When W3Pd2 [I4/mmm] (on the lattice of Nb3Pd2) is calculated with SCAN, the density of electronic states g(E) within roughly 0.2 eV on either side of the Fermi level is 0.728 states/eV per atom. When BaMnZnF6 [P312] is calculated with PBEsol, the total magnetic moment per atom is 0.6 μB per atom. When V5Se2S2 [C2/m] is calculated with HSE12s, the cell volume per atom is 14 A^3/atom. We ran HSE06 on ordered Mg0.5Cd0.5Te [Amm2] (+3% [010] uniaxial strain) and found that its cell volume per atom is 36 A^3/atom. When Ag7Cu [Fm-3m] is calculated with LDA, the enthalpy of formation is 0.1 eV/atom. When Ca4Ni4Pb [C2/m] is calculated with MACE-MPA-0 (machine-learned potential), the enthalpy of formation is -0.2 eV/atom. When Ni4Cu5Sn3 [P3m1] (biaxial ε_∥ = +0.5%, (11-20) plane) is calculated with PBEsol, the cell volume per atom is 13 A^3/atom. When Mg3Pd4Al2 [P-3m1] is calculated with HSE06, the density of electronic states g(E) within roughly 0.2 eV on either side of the Fermi level is 0.292 states/eV per atom. We ran PBEsol on Ca3In3Si2TaO14 [P321] (using the Ca3Ga3Si2TaO14 cell parameters) and found that its conduction-band effective mass is 0.51 m0. When HfZrTa2NbC5 [Imm2] (+1.5% biaxial strain in the (001) plane) is calculated with PET-OMAD-S (machine-learned potential), the energy relative to the unstrained structure is 8.092 meV atom⁻¹ and the direction-averaged in-plane stress σ_ip (positive for tension) is 7.445 GPa. When Cu2CdIn2Se5 [Cm] (biaxial ε_∥ = +0.8%, (001) plane) is calculated with SevenNet-l3i5 (machine-learned potential), the cell volume per atom is 26 A^3/atom. When Pb2Sn4CdHgTe8 [Fmmm] is calculated with HSE06, the calculated E_g is 0.0 eV. We ran PET-MAD-S 1.6 (machine-learned potential) on Ge6Se5Te [C2/m] (+3% [100] uniaxial strain) (remark: doubtful: the cells may differ in a second way, such as a distortion that only some of them made, so their differences needn't come from the stated change) and found that its cell volume per atom is 24 A^3/atom. We ran PBEsol on PtPd4Cu3 [Pmmm] (remark: without LO-TO splitting) and found that its maximum zone-center phonon frequency (no LO-TO splitting) is 238 cm-1. When TiMn2Fe5 [I4/mmm] is calculated with PBEsol (remark: doubtful), the unit-cell parameter a is 3.469 Å, the c-axis length is 14.54 Å, the theoretical density is 8.295 g/cm^3, the avg. NN distance r_NN is 2.410 Å, the shortest center-to-vertex distance in the Ti coordination polyhedron is 2.453 Å and the largest Ti–ligand distance in the first coordination shell is 2.607 Å. When RhNi4 [I4/mmm] (biaxial ε_∥ = -2%, (001) plane) is calculated with SevenNet-l3i5 (machine-learned potential), the energy relative to the unstrained structure is 4.857 meV atom⁻¹ and the direction-averaged in-plane stress σ_ip (positive for tension) is -3.607 GPa. We ran PBEsol on MgCo2Sn [P4/mmm] and found that its cell volume per atom is 14 A^3/atom. We ran SevenNet-l3i5 (machine-learned potential) on InAl4PSb4 [I-4] and found that its G_H is 21.15 GPa, its VRH Young's modulus is 55.45 GPa, its elastic tensor component C11 is 73.28 GPa, its elastic tensor component C12 is 35.06 GPa, its elastic tensor component C13 is 38.45 GPa and its elastic tensor component C33 is 69.68 GPa. We ran r2SCAN on HfCoIn5 [P4/mmm] and found that its compression modulus is 92 GPa. We ran PBEsol on Fe3N2 [I4/mmm] (AFM, alternating (110) planes) and found that its total magnetic moment per atom is 0.0 μB per atom. We ran r2SCAN on Ag4Pt [R-3m] and found that its cell volume per atom is 17 A^3/atom. We ran WC on PdSn [Pnma] (-0.8% [010] uniaxial strain) and found that its density of electronic states g(E) within roughly 0.2 eV on either side of the Fermi level is 0.248 states/eV per atom. When YLuN2 [P-3m1] is calculated with rSCAN, the cell volume per atom is 14 A^3/atom. When CsCl-type VRu (CsCl-type input structure) is calculated with r2SCAN, the enthalpy of formation is -0.3 eV/atom.